La$_4$As$_2$SeS (Imma) / r²SCAN+rVV10 / formation enthalpy -2.14 eV per atom
SnPt$_5$Ge (P4/mmm) / r²SCAN / formation enthalpy -0.42 eV per atom
YRbF$_4$ (Cmcm) / r²SCAN / formation enthalpy -3.94 eV per atom
Ga$_4$Ag$_4$Ba$_3$ (Immm) / r²SCAN / formation enthalpy -0.31 eV per atom
MoTa$_2$Si$_2$ (P4/mbm) / r²SCAN / formation enthalpy -0.52 eV per atom
La2AgZn7 (P-4m2) / r²SCAN / formation enthalpy -0.33 eV per atom
MnIn2Se2S2 (R3m) / r²SCAN+rVV10 / formation enthalpy -0.75 eV per atom
CrCo$_3$N$_4$ (I-42m) / r²SCAN / formation enthalpy -0.10 eV per atom